Calculations on Ag2 Cu1 P1 Se4 (C2, #5) with PET-OMat-S+D3(BJ) (machine-learned potential) yield a mean atomic volume of 22.8 Å^3/atom.

Calculations on Hf1 Ir2 Ni2 Zr1 (Pm, #6) with HSE06 hybrid DFT yield a mean atomic volume of 15.7 Å^3/atom.